Computed values

Calculations on the (100) face of Co2 Sc2 Zn1 in #71 (9.8 Å film) with HSE06 yield a density of states within about 0.2 eV of the Fermi level of 0.507 states/eV per atom.
With r²SCAN+D3(BJ), we obtain for the (010) face of Cu2 La2 O5 in #55 (10.4 Å film) a density of states within about 0.2 eV of the Fermi level of 0.302 states/eV per atom.
With PBEsol, we obtain for Al2 Ba1 Zn1 in #166 a density of states within about 0.2 eV of the Fermi level of 0.622 states/eV per atom, a mean Fermi velocity of 4.836 10⁵ m/s, a shear modulus (Hill average) of 27.17 GPa, a Young's modulus (Hill average) of 67.22 GPa, an elastic constant C11 of 92.33 GPa and an elastic constant C12 of 24.30 GPa.
Calculations on the (110) surface of Sc5GeTe4 in I4/m (12.9 Å film) with r2SCAN yield a density of states within about 0.2 eV of the Fermi level of 0.638 states/eV per atom.
Calculations on a sheet of TiTe2 in R-3m (1 layer) with r2SCAN yield a density of states within about 0.2 eV of the Fermi level of 0.416 states/eV per atom.
With HSE06, we obtain for Ag1 Rh2 Sn4 in #166 a density of states within about 0.2 eV of the Fermi level of 0.339 states/eV per atom.
Calculations on the (110) face of Cu1 In1 Mg1 Ti1 in #99 (4.3 Å film) with r2SCAN yield a density of states within about 0.2 eV of the Fermi level of 0.856 states/eV per atom.
Calculations on C1 Si3 Sn2 in #8 with r2SCAN yield a density of states within about 0.2 eV of the Fermi level of 0.049 states/eV per atom.
With HSE06, we obtain for the (001) face of O2 Ti5 in #15 (8.0 Å film) a density of states within about 0.2 eV of the Fermi level of 0.439 states/eV per atom.
Calculations on the (10-11) face of Cr7 Mo6 in #166 (12.3 Å film) with r2SCAN yield a density of states within about 0.2 eV of the Fermi level of 1.025 states/eV per atom.
Calculations on the (10-10) surface of La3ZnIn2 in P-3m1 (9.4 Å film) with r2SCAN yield a density of states within about 0.2 eV of the Fermi level of 0.813 states/eV per atom.
With HSE06, we obtain for the (010) face of In1 Ti5 in #38 (7.3 Å film) a density of states within about 0.2 eV of the Fermi level of 0.666 states/eV per atom.
Calculations on the (0001) surface of Au2Sn3 in P63/mmc (6.6 Å film) with r²SCAN+rVV10 yield a density of states within about 0.2 eV of the Fermi level of 0.513 states/eV per atom.
Calculations on a (101) thin film of Au1 Pt4 (about 10 Å thick ({531} on the underlying cubic axes), with Pd for the outermost Pt) with HSE06 yield a density of states within about 0.2 eV of the Fermi level of 0.776 states/eV per atom.
Calculations on the (010) face of Ni5 Ru1 in #59 (11.2 Å film) with r²SCAN+rVV10 yield a density of states within about 0.2 eV of the Fermi level of 0.954 states/eV per atom, a spin polarisation near the Fermi level of -49.80 % and a largest spin moment on one atom of 1.501 μB.
Calculations on the (11-20) face of Au2 Sr1 Y1 Zn2 in #164 (6.8 Å film) with HSEsol (remark: doubtful) yield a density of states within about 0.2 eV of the Fermi level of 0.711 states/eV per atom.
Calculations on the (11-20) face of Hf1 Nb1 Ta1 in #156 (7.0 Å film) with PBEsol yield a density of states within about 0.2 eV of the Fermi level of 1.434 states/eV per atom.
With HSE06, we obtain for the (101) surface of Ta4CoP in P4/mcc (7.7 Å film) a density of states within about 0.2 eV of the Fermi level of 0.550 states/eV per atom.
Calculations on the (100) surface of paramontroseite VO2 in Pnma (13.9 Å film) with PBEsol yield a density of states within about 0.2 eV of the Fermi level of 0.400 states/eV per atom, a spin polarisation near the Fermi level of 95.63 % and a largest spin moment on one atom of 0.932 μB.
Calculations on the (11-20) surface of CaVGe3 in P63/mmc (12.3 Å film) with HSE06 yield a density of states within about 0.2 eV of the Fermi level of 0.341 states/eV per atom.
Calculations on a two-dimensional crystal of Te4 V1 in #125 (2 layers) with HSE06+D3(BJ) yield a density of states within about 0.2 eV of the Fermi level of 0.116 states/eV per atom, a spin polarisation near the Fermi level of 20.57 % and a largest spin moment on one atom of 2.009 μB.
With rev-vdW-DF2, we obtain for Nb1 Sn1 Y1 in #129 a density of states within about 0.2 eV of the Fermi level of 1.060 states/eV per atom.
Calculations on Pd1 Sc2 Zr1 in #123 with r²SCAN+SOC yield a density of states within about 0.2 eV of the Fermi level of 1.060 states/eV per atom and a mean Fermi velocity of 3.042 10⁵ m/s.
With PBEsol, we obtain for the (11-20) face of Al2 La1 Mg1 Pt4 in #166 (6.4 Å film) a density of states within about 0.2 eV of the Fermi level of 0.544 states/eV per atom.
With LDA, we obtain for Bi1 In1 S2 in #11 a density of states within about 0.2 eV of the Fermi level of 0.158 states/eV per atom.
Calculations on the (010) face of Al1 Ga2 Mg3 in #72 (7.1 Å film) with r2SCAN yield a density of states within about 0.2 eV of the Fermi level of 0.398 states/eV per atom.
Calculations on Au4 Pt1 Sc5 in #123 with SG4 yield a density of states within about 0.2 eV of the Fermi level of 0.717 states/eV per atom.
With r²SCAN+D3(BJ), we obtain for Al1 Cu1 Pd1 Zn1 in #99 a density of states within about 0.2 eV of the Fermi level of 0.267 states/eV per atom and a mean Fermi velocity of 10.77 10⁵ m/s.
Calculations on a (100) thin film of Bi1 Ca1 Pd1 (about 11 Å thick (on the ordered crystal's own axes), with Zn for the outermost Bi) with HSE06 yield a density of states within about 0.2 eV of the Fermi level of 0.400 states/eV per atom.
Calculations on the (100) face of Ba2 Bi2 Sn1 in #127 (8.4 Å film) with r²SCAN+SOC (remark: doubtful) yield a density of states within about 0.2 eV of the Fermi level of 0.630 states/eV per atom.
Calculations on the (11-20) face of Mn2 O6 Pb1 in #162 (9.8 Å film) with LDA (remark: not the ground state) yield a density of states within about 0.2 eV of the Fermi level of 0.409 states/eV per atom, a spin polarisation near the Fermi level of 18.52 % and a largest spin moment on one atom of 2.320 μB.
Calculations on the (10-10) face of Al3 Cu2 Ni1 Zr3 in #189 (22.5 Å film) with BEEF-vdW yield a density of states within about 0.2 eV of the Fermi level of 0.637 states/eV per atom.